Relaxed structures from a DFT study of an adlayer of PF3 on Rh(100)

They can include metastable forms and reference structures, such as a clean host or a free molecule. Learned potentials proposed many of the starting structures, and made any amorphous part.

A slab (F21P7Rh80), relaxed in rev-vdW-DF2 with the first 48 atoms held:
108
Lattice="10.7803 0 0 0 10.7803 0 0 0 25" pbc="T T F"
Rh 0 0 6
Rh 2.695 0 6
Rh 5.39 0 6
Rh 8.085 0 6
Rh 0 2.695 6
Rh 2.695 2.695 6
Rh 5.39 2.695 6
Rh 8.085 2.695 6
Rh 0 5.39 6
Rh 2.695 5.39 6
Rh 5.39 5.39 6
Rh 8.085 5.39 6
Rh 0 8.085 6
Rh 2.695 8.085 6
Rh 5.39 8.085 6
Rh 8.085 8.085 6
Rh 1.347 1.347 7.906
Rh 4.043 1.347 7.906
Rh 6.738 1.347 7.906
Rh 9.433 1.347 7.906
Rh 1.347 4.043 7.906
Rh 4.043 4.043 7.906
Rh 6.738 4.043 7.906
Rh 9.433 4.043 7.906
Rh 1.347 6.738 7.906
Rh 4.043 6.738 7.906
Rh 6.738 6.738 7.906
Rh 9.433 6.738 7.906
Rh 1.347 9.433 7.906
Rh 4.043 9.433 7.906
Rh 6.738 9.433 7.906
Rh 9.433 9.433 7.906
Rh 0 0 9.811
Rh 2.695 0 9.811
Rh 5.39 0 9.811
Rh 8.085 0 9.811
Rh 0 2.695 9.811
Rh 2.695 2.695 9.811
Rh 5.39 2.695 9.811
Rh 8.085 2.695 9.811
Rh 0 5.39 9.811
Rh 2.695 5.39 9.811
Rh 5.39 5.39 9.811
Rh 8.085 5.39 9.811
Rh 0 8.085 9.811
Rh 2.695 8.085 9.811
Rh 5.39 8.085 9.811
Rh 8.085 8.085 9.811
Rh 1.339 1.341 11.708
Rh 9.427 1.35 11.739
Rh 4.055 1.359 11.735
Rh 1.334 4.039 11.706
Rh 4.053 4.026 11.726
Rh 9.427 4.029 11.74
Rh 1.348 6.728 11.711
Rh 4.06 6.742 11.72
Rh 9.424 6.74 11.731
Rh 1.349 9.433 11.716
Rh 4.055 9.441 11.736
Rh 9.432 9.422 11.749
Rh 6.752 1.366 11.769
Rh 6.741 4.027 11.75
Rh 6.747 6.752 11.757
Rh 6.748 9.427 11.772
Rh 0.025 0 13.523
Rh 2.659 2.682 13.509
Rh 2.652 5.416 13.494
Rh 5.38 5.369 13.541
Rh 10.777 5.386 13.517
Rh 2.693 8.089 13.517
Rh 2.691 10.779 13.533
Rh 5.396 0.034 13.579
Rh 8.096 2.697 13.578
Rh 8.089 8.074 13.569
Rh 8.113 0.017 13.745
Rh 0.011 2.696 13.703
Rh 8.081 5.388 13.699
Rh 0.014 8.075 13.692
Rh 5.367 8.079 13.723
Rh 5.301 2.723 13.945
P 5.45 1.066 15.62
P 4.695 4.141 15.581
F 3.281 4.948 15.618
P 0.618 2.512 15.777
P 8.449 5.188 15.818
P 0.624 7.803 15.759
P 4.793 8.106 15.833
P 8.696 10.481 15.815
F 1.392 6.513 16.225
F 10.235 10.387 16.21
F 1.482 1.292 16.277
F 4.059 1.014 16.352
F 5.615 5.107 16.45
F 9.936 5.124 16.358
F 3.968 9.317 16.391
F 6.056 10.568 16.403
F 1.391 3.644 16.536
F 3.893 7.032 16.535
F 1.513 8.874 16.486
F 8.236 9.157 16.513
F 6.26 2.009 16.62
F 7.946 3.925 16.602
F 10.235 2.377 16.828
F 7.942 6.297 16.8
F 4.213 3.375 16.891
F 10.286 7.726 16.863
F 5.944 8.054 16.894
F 8.348 0.694 16.971

A slab (F24P8Rh80), relaxed in rev-vdW-DF2 with the first 48 atoms held:
112
Lattice="10.7803 0 0 0 10.7803 0 0 0 25" pbc="T T F"
Rh 0 0 6
Rh 2.695 0 6
Rh 5.39 0 6
Rh 8.085 0 6
Rh 0 2.695 6
Rh 2.695 2.695 6
Rh 5.39 2.695 6
Rh 8.085 2.695 6
Rh 0 5.39 6
Rh 2.695 5.39 6
Rh 5.39 5.39 6
Rh 8.085 5.39 6
Rh 0 8.085 6
Rh 2.695 8.085 6
Rh 5.39 8.085 6
Rh 8.085 8.085 6
Rh 1.347 1.347 7.906
Rh 4.043 1.347 7.906
Rh 6.738 1.347 7.906
Rh 9.433 1.347 7.906
Rh 1.347 4.043 7.906
Rh 4.043 4.043 7.906
Rh 6.738 4.043 7.906
Rh 9.433 4.043 7.906
Rh 1.347 6.738 7.906
Rh 4.043 6.738 7.906
Rh 6.738 6.738 7.906
Rh 9.433 6.738 7.906
Rh 1.347 9.433 7.906
Rh 4.043 9.433 7.906
Rh 6.738 9.433 7.906
Rh 9.433 9.433 7.906
Rh 0 0 9.811
Rh 2.695 0 9.811
Rh 5.39 0 9.811
Rh 8.085 0 9.811
Rh 0 2.695 9.811
Rh 2.695 2.695 9.811
Rh 5.39 2.695 9.811
Rh 8.085 2.695 9.811
Rh 0 5.39 9.811
Rh 2.695 5.39 9.811
Rh 5.39 5.39 9.811
Rh 8.085 5.39 9.811
Rh 0 8.085 9.811
Rh 2.695 8.085 9.811
Rh 5.39 8.085 9.811
Rh 8.085 8.085 9.811
Rh 1.334 1.339 11.72
Rh 4.071 1.332 11.732
Rh 9.425 1.358 11.739
Rh 6.752 4.026 11.72
Rh 9.427 4.047 11.723
Rh 1.32 4.059 11.734
Rh 4.077 4.063 11.745
Rh 4.035 6.749 11.74
Rh 6.724 6.729 11.72
Rh 9.461 6.722 11.732
Rh 1.362 9.416 11.72
Rh 4.037 9.437 11.723
Rh 6.71 9.449 11.734
Rh 9.467 9.453 11.745
Rh 6.736 1.332 11.753
Rh 1.346 6.722 11.754
Rh 2.691 2.714 13.488
Rh 5.411 2.679 13.535
Rh 10.775 2.735 13.527
Rh 8.109 5.366 13.505
Rh 0.021 8.069 13.535
Rh 5.385 8.125 13.527
Rh 8.081 8.104 13.488
Rh 2.719 10.756 13.505
Rh 2.679 5.383 13.617
Rh 8.069 10.773 13.617
Rh 0.03 0.003 13.727
Rh 8.093 2.673 13.733
Rh 5.42 5.393 13.726
Rh 2.703 8.063 13.733
Rh 5.34 0.012 13.9
Rh 10.73 5.402 13.9
P 3.097 4.331 15.492
P 8.486 9.72 15.492
P 0.644 0.806 15.641
P 6.034 6.195 15.641
F 2.123 1.351 15.814
F 4.202 3.259 15.848
F 7.512 6.74 15.814
F 9.591 8.648 15.847
P 7.837 3.003 15.858
P 2.446 8.394 15.858
P 5.276 0.14 16.096
P 10.665 5.53 16.097
F 10.712 2.091 16.188
F 5.322 7.48 16.189
F 8.185 4.472 16.321
F 2.795 9.863 16.32
F 1.977 3.691 16.396
F 7.367 9.08 16.396
F 6.392 3.01 16.456
F 1.001 8.402 16.456
F 3.566 5.34 16.617
F 8.957 10.728 16.616
F 6.584 0.638 16.817
F 1.193 6.029 16.817
F 4.307 1.092 16.873
F 9.696 6.482 16.874
F 0.603 0.039 17.009
F 5.993 5.428 17.009
F 8.503 2.31 17.088
F 10.464 4.301 17.051
F 3.113 7.702 17.089
F 5.073 9.691 17.05

A slab (F24P8Rh80), relaxed in rev-vdW-DF2 with the first 48 atoms held:
112
Lattice="10.7803 0 0 0 10.7803 0 0 0 25" pbc="T T F"
Rh 0 0 6
Rh 2.695 0 6
Rh 5.39 0 6
Rh 8.085 0 6
Rh 0 2.695 6
Rh 2.695 2.695 6
Rh 5.39 2.695 6
Rh 8.085 2.695 6
Rh 0 5.39 6
Rh 2.695 5.39 6
Rh 5.39 5.39 6
Rh 8.085 5.39 6
Rh 0 8.085 6
Rh 2.695 8.085 6
Rh 5.39 8.085 6
Rh 8.085 8.085 6
Rh 1.347 1.347 7.906
Rh 4.043 1.347 7.906
Rh 6.738 1.347 7.906
Rh 9.433 1.347 7.906
Rh 1.347 4.043 7.906
Rh 4.043 4.043 7.906
Rh 6.738 4.043 7.906
Rh 9.433 4.043 7.906
Rh 1.347 6.738 7.906
Rh 4.043 6.738 7.906
Rh 6.738 6.738 7.906
Rh 9.433 6.738 7.906
Rh 1.347 9.433 7.906
Rh 4.043 9.433 7.906
Rh 6.738 9.433 7.906
Rh 9.433 9.433 7.906
Rh 0 0 9.811
Rh 2.695 0 9.811
Rh 5.39 0 9.811
Rh 8.085 0 9.811
Rh 0 2.695 9.811
Rh 2.695 2.695 9.811
Rh 5.39 2.695 9.811
Rh 8.085 2.695 9.811
Rh 0 5.39 9.811
Rh 2.695 5.39 9.811
Rh 5.39 5.39 9.811
Rh 8.085 5.39 9.811
Rh 0 8.085 9.811
Rh 2.695 8.085 9.811
Rh 5.39 8.085 9.811
Rh 8.085 8.085 9.811
Rh 1.347 1.348 11.735
Rh 4.033 1.338 11.735
Rh 6.738 1.347 11.735
Rh 9.442 1.357 11.735
Rh 4.043 4.043 11.735
Rh 6.728 4.033 11.735
Rh 9.433 4.043 11.735
Rh 1.357 4.053 11.735
Rh 1.348 6.738 11.735
Rh 4.052 6.747 11.735
Rh 6.738 6.738 11.735
Rh 9.423 6.728 11.735
Rh 1.338 9.423 11.735
Rh 4.043 9.433 11.735
Rh 6.747 9.443 11.735
Rh 9.433 9.433 11.735
Rh 0 0.001 13.532
Rh 5.39 0 13.532
Rh 2.695 2.696 13.532
Rh 8.085 2.695 13.532
Rh 0 5.39 13.532
Rh 5.39 5.391 13.532
Rh 2.695 8.085 13.532
Rh 8.085 8.086 13.532
Rh 8.115 0.03 13.707
Rh 0.03 2.725 13.707
Rh 5.36 2.665 13.705
Rh 2.725 5.42 13.706
Rh 8.055 5.36 13.706
Rh 5.42 8.115 13.707
Rh 10.75 8.055 13.706
Rh 2.665 10.75 13.705
P 2.818 0.13 15.849
P 5.512 2.826 15.849
P 8.207 5.52 15.85
P 0.122 8.215 15.85
P 10.663 2.585 15.853
P 2.577 5.28 15.853
P 5.272 7.976 15.853
P 7.968 10.671 15.854
F 6.529 0.144 16.411
F 0.133 1.15 16.42
F 2.57 1.573 16.399
F 6.952 2.582 16.409
F 9.224 2.839 16.41
F 2.827 3.846 16.421
F 5.265 4.269 16.398
F 9.646 5.277 16.41
F 1.138 5.533 16.409
F 5.521 6.541 16.421
F 7.959 6.964 16.399
F 1.561 7.971 16.41
F 3.833 8.229 16.41
F 8.217 9.236 16.421
F 10.655 9.658 16.4
F 4.257 10.667 16.409
F 8.673 0.601 17.059
F 4.808 2.128 17.063
F 0.587 3.296 17.059
F 7.502 4.823 17.063
F 3.281 5.992 17.058
F 10.197 7.517 17.063
F 5.976 8.687 17.059
F 2.113 10.212 17.063

A slab (F24P8Rh80), relaxed in rev-vdW-DF2 with the first 48 atoms held:
112
Lattice="10.7803 0 0 0 10.7803 0 0 0 25" pbc="T T F"
Rh 0 0 6
Rh 2.695 0 6
Rh 5.39 0 6
Rh 8.085 0 6
Rh 0 2.695 6
Rh 2.695 2.695 6
Rh 5.39 2.695 6
Rh 8.085 2.695 6
Rh 0 5.39 6
Rh 2.695 5.39 6
Rh 5.39 5.39 6
Rh 8.085 5.39 6
Rh 0 8.085 6
Rh 2.695 8.085 6
Rh 5.39 8.085 6
Rh 8.085 8.085 6
Rh 1.347 1.347 7.906
Rh 4.043 1.347 7.906
Rh 6.738 1.347 7.906
Rh 9.433 1.347 7.906
Rh 1.347 4.043 7.906
Rh 4.043 4.043 7.906
Rh 6.738 4.043 7.906
Rh 9.433 4.043 7.906
Rh 1.347 6.738 7.906
Rh 4.043 6.738 7.906
Rh 6.738 6.738 7.906
Rh 9.433 6.738 7.906
Rh 1.347 9.433 7.906
Rh 4.043 9.433 7.906
Rh 6.738 9.433 7.906
Rh 9.433 9.433 7.906
Rh 0 0 9.811
Rh 2.695 0 9.811
Rh 5.39 0 9.811
Rh 8.085 0 9.811
Rh 0 2.695 9.811
Rh 2.695 2.695 9.811
Rh 5.39 2.695 9.811
Rh 8.085 2.695 9.811
Rh 0 5.39 9.811
Rh 2.695 5.39 9.811
Rh 5.39 5.39 9.811
Rh 8.085 5.39 9.811
Rh 0 8.085 9.811
Rh 2.695 8.085 9.811
Rh 5.39 8.085 9.811
Rh 8.085 8.085 9.811
Rh 1.334 1.34 11.72
Rh 4.071 1.332 11.732
Rh 9.425 1.359 11.74
Rh 6.752 4.027 11.72
Rh 9.427 4.047 11.723
Rh 1.32 4.059 11.733
Rh 4.077 4.063 11.745
Rh 4.035 6.749 11.739
Rh 6.724 6.73 11.72
Rh 9.461 6.722 11.732
Rh 1.362 9.417 11.72
Rh 4.037 9.437 11.723
Rh 6.71 9.449 11.733
Rh 9.467 9.453 11.745
Rh 6.736 1.332 11.754
Rh 1.346 6.722 11.754
Rh 2.692 2.714 13.489
Rh 5.411 2.68 13.535
Rh 10.775 2.735 13.528
Rh 8.108 5.367 13.505
Rh 0.021 8.07 13.535
Rh 5.385 8.125 13.528
Rh 8.082 8.105 13.489
Rh 2.718 10.757 13.505
Rh 2.679 5.383 13.616
Rh 8.068 10.773 13.617
Rh 0.03 0.004 13.726
Rh 8.094 2.672 13.733
Rh 5.42 5.394 13.727
Rh 2.704 8.063 13.732
Rh 5.341 0.012 13.9
Rh 10.732 5.403 13.899
P 3.1 4.329 15.49
P 8.489 9.72 15.491
P 0.645 0.806 15.642
P 6.036 6.197 15.642
F 2.123 1.352 15.815
F 4.204 3.257 15.849
F 7.515 6.744 15.814
P 7.84 3.006 15.857
P 2.45 8.395 15.856
F 9.594 8.65 15.851
P 5.278 0.141 16.097
P 10.669 5.532 16.096
F 10.713 2.09 16.19
F 5.324 7.482 16.188
F 8.189 4.476 16.317
F 2.799 9.864 16.319
F 1.979 3.692 16.395
F 7.369 9.083 16.398
F 6.395 3.016 16.456
F 1.004 8.403 16.454
F 3.571 5.339 16.613
F 8.959 10.732 16.614
F 6.586 0.642 16.816
F 1.197 6.03 16.816
F 4.308 1.092 16.874
F 9.699 6.484 16.873
F 0.605 0.039 17.011
F 5.996 5.432 17.012
F 8.505 2.314 17.089
F 10.467 4.303 17.051
F 3.115 7.702 17.087
F 5.078 9.693 17.052

A slab (F24P8Rh80), relaxed in rev-vdW-DF2 with the first 48 atoms held:
112
Lattice="10.7803 0 0 0 10.7803 0 0 0 25" pbc="T T F"
Rh 0 0 6
Rh 2.695 0 6
Rh 5.39 0 6
Rh 8.085 0 6
Rh 0 2.695 6
Rh 2.695 2.695 6
Rh 5.39 2.695 6
Rh 8.085 2.695 6
Rh 0 5.39 6
Rh 2.695 5.39 6
Rh 5.39 5.39 6
Rh 8.085 5.39 6
Rh 0 8.085 6
Rh 2.695 8.085 6
Rh 5.39 8.085 6
Rh 8.085 8.085 6
Rh 1.347 1.347 7.906
Rh 4.043 1.347 7.906
Rh 6.738 1.347 7.906
Rh 9.433 1.347 7.906
Rh 1.347 4.043 7.906
Rh 4.043 4.043 7.906
Rh 6.738 4.043 7.906
Rh 9.433 4.043 7.906
Rh 1.347 6.738 7.906
Rh 4.043 6.738 7.906
Rh 6.738 6.738 7.906
Rh 9.433 6.738 7.906
Rh 1.347 9.433 7.906
Rh 4.043 9.433 7.906
Rh 6.738 9.433 7.906
Rh 9.433 9.433 7.906
Rh 0 0 9.811
Rh 2.695 0 9.811
Rh 5.39 0 9.811
Rh 8.085 0 9.811
Rh 0 2.695 9.811
Rh 2.695 2.695 9.811
Rh 5.39 2.695 9.811
Rh 8.085 2.695 9.811
Rh 0 5.39 9.811
Rh 2.695 5.39 9.811
Rh 5.39 5.39 9.811
Rh 8.085 5.39 9.811
Rh 0 8.085 9.811
Rh 2.695 8.085 9.811
Rh 5.39 8.085 9.811
Rh 8.085 8.085 9.811
Rh 4.045 1.346 11.73
Rh 6.726 1.334 11.738
Rh 9.434 1.345 11.73
Rh 1.356 1.357 11.733
Rh 1.348 4.043 11.737
Rh 6.737 4.043 11.738
Rh 9.423 4.034 11.733
Rh 4.056 4.054 11.738
Rh 1.336 6.724 11.737
Rh 4.044 6.736 11.73
Rh 6.747 6.747 11.733
Rh 9.435 6.737 11.73
Rh 1.346 9.433 11.736
Rh 4.033 9.424 11.733
Rh 6.737 9.434 11.737
Rh 9.446 9.444 11.737
Rh 8.076 0.011 13.532
Rh 0.009 2.679 13.527
Rh 5.379 2.704 13.532
Rh 2.687 5.402 13.532
Rh 8.102 5.381 13.527
Rh 5.399 8.069 13.527
Rh 10.769 8.094 13.532
Rh 2.712 10.771 13.527
Rh 5.384 0.012 13.723
Rh 10.768 0.006 13.721
Rh 2.696 2.684 13.699
Rh 8.096 2.694 13.701
Rh 5.379 5.396 13.724
Rh 10.774 5.402 13.722
Rh 2.707 8.085 13.699
Rh 8.086 8.074 13.701
P 0.43 0.18 15.831
P 7.752 2.441 15.815
P 2.95 3.029 15.813
P 10.601 4.96 15.832
P 5.82 5.57 15.835
P 2.36 7.831 15.812
P 8.339 8.42 15.814
P 5.209 10.35 15.834
F 1.962 0.435 16.118
F 10.345 3.428 16.12
F 7.353 5.827 16.122
F 4.953 8.818 16.119
F 6.256 2.125 16.175
F 3.267 4.524 16.175
F 0.864 7.514 16.173
F 8.654 9.916 16.174
F 8.37 1.346 16.729
F 4.045 2.409 16.724
F 2.98 6.735 16.723
F 9.434 7.802 16.728
F 5.638 4.38 16.837
F 1.011 5.143 16.834
F 0.246 9.77 16.833
F 6.399 10.534 16.836
F 4.155 0.089 16.856
F 10.69 1.234 16.852
F 1.817 2.819 16.876
F 7.962 3.575 16.876
F 9.548 5.482 16.854
F 5.299 6.623 16.857
F 7.206 8.211 16.877
F 2.569 8.963 16.876
